Bi7Ta3O18 (space group P1), interstitial Co by the study of a defect (r²SCAN, against HSE06's band edges) => defect's formation energy in mid-gap, under the growth that favours it 0.88 eV, interstitial's formation energy in mid-gap, from its element 0.58 eV
Cu2Se3SiTeZn (space group Cm), Zr_Cu by the study of a defect (r²SCAN, against HSE06's band edges) => defect's formation energy in mid-gap, under the growth that favours it 3.80 eV